Simulation summary

the gas-phase reaction IrCp(CO)2 → Ir(CO)2 + Cp was studied in a collision-limit estimate on PBE0-D3(BJ) with Lindemann falloff (remark: not checked against measurements; spin-orbit coupling is treated only roughly), where its decadic logarithm of the maximum rate coefficient in s⁻¹ at 300 °C in 100 Pa of N2 equals -16.6.
Within scalar-relativistic ωB97M-V, a free pair of neutral boron and rubidium atoms (lowest electronic state found, relative to the separate atoms) (remark: not checked against measurements) is found to have an interatomic potential at 0.9 Å of 70.14 eV, an interatomic potential at 1 Å of 45.51 eV, an interatomic potential at 1.1 Å of 29.67 eV, an interatomic potential at 1.2 Å of 19.60 eV, an interatomic potential at 1.3 Å of 13.21 eV and an interatomic potential at 1.4 Å of 9.113 eV.
An O atom (bonded to 4 In; 2.90 Å from the defect) at an O vacancy holding one H (charge +1; as H on metal; the missing O was bonded to 4 In; nearest metals In at 2.2 Å, In at 2.2 Å, In at 2.3 Å, In at 2.3 Å and In at 3.4 Å) in amorphous In-Ga-Zn oxide (In:Ga:Zn = 10:1:1) was studied in DFT (r2SCAN) (remark: such values missed their lab check; a learned potential made the glass), where its ¹⁷O quadrupole coupling C_Q (eQV_zz/h) equals 1.95 MHz and its EFG asymmetry parameter η equals 0.63.
R3m InGaZnO4 with 11.1% of the Zn atoms replaced by Ti (1.4×10²¹ cm⁻³) (crystal with Ga and Zn in separate layers, periodic array of neutral dopants, at the undoped r2SCAN lattice, no spin-orbit coupling) was studied in DFT (r2SCAN) (remark: not checked against measurements; dopant states pin the Fermi level, so the carrier count is an estimate), where its M_rms·V_cell for dopant scattering of electrons (q = 0.73 Å⁻¹, states 1.51 eV from Ec) equals 16 eV Å³.
Within r2SCAN ΔSCF on r2SCAN+rVV10 geometries, a surface In atom (bonded to 5 O, and to O of the adsorbate; 1.7 Å below the adsorbate-free surface's top heavy atom; one of 2 alike) beside the adsorbed product of the step O-H* + MoO2Cl2 → O-MoO2Cl* + HCl on hydroxylated bixbyite In2O3(111), with 3.4 bridging OH per nm² (coverage 0.56 per nm²) (remark: its lab check passed, but had no case like this; its calibration, in a metal, may not carry over; the product may have lower forms) is found to have an EB(In 3d5/2) (adsorbate-free surface E_vac = 0, calibrated to one experimental line) of 448.57 eV.
Within DLPNO-CCSD(T)/CBS//B3LYP-D4 plus ωB97M-V/SMD solvation, Si-O bond breaking by F⁻(aq) in SiO2 modeled as a Si(OH)3-OSiH3 cluster (4 further explicit waters, etchant at 1 mol/L, associative path) (remark: this method missed its lab check) is found to have a Gibbs energy of activation at 25 °C taken as the largest increase from the reactants or any preceding minimum of 59.7 kJ/mol and a log10(k_Eyring/s⁻¹) per bond at 25 °C with 1 mol/L etchant of 2.3.
Interstitial H in IrAl (Pm-3m) (under 1 bar of H2, if no compound forms) was studied in DFT (r2SCAN) (remark: not checked against measurements; the real crystal is probably full of vacancies, unlike this ideal one), where its log10 of the equilibrium concentration of dissolved H in atoms per host atom at 100 °C equals -26.4, its log10 of the equilibrium concentration of dissolved H in atoms per host atom at 400 °C equals -16.1 and its log10 of the equilibrium concentration of dissolved H in atoms per host atom at 800 °C equals -11.3.
a freestanding Hf0.5Zr0.5O2 membrane with (110) faces and 8 cation layers, derived from the tetragonal P42/nmc polymorph (indexed on a 3.6 × 3.6 × 5.2 Å cell, Hf and Zr in alternate planes, in-plane lattice relaxed, with areas as cut, bare) was studied in r2SCAN+rVV10 (remark: not checked against measurements; the k-mesh can miss a band edge), where its ionisation energy (mean of both faces) equals 7.63 eV, its Eea averaged over the two sides equals 3.62 eV and its calculated band gap (counting any surface states) equals 4.01 eV.